First-principles data

formula, space group, method, result
tetragonal TaI4Br, No. 85, hybrid DFT (HSE06), calculated Eg^dir 2.12 eV
monoclinic Pd2Y3, No. 12, DFT (r2SCAN), heat of formation -0.7 eV/atom
monoclinic UCsO3Br, No. 11, DFT (r2SCAN), average volume per atom 24 Å³/atom
Na2CrF4, P21/c, r2SCAN+rVV10, site magnetic moment (max.) 3.06 Bohr magnetons; net magnetization 0.54 T; energy change from FM to the most stable non-FM ordering 1 meV per magnetic atom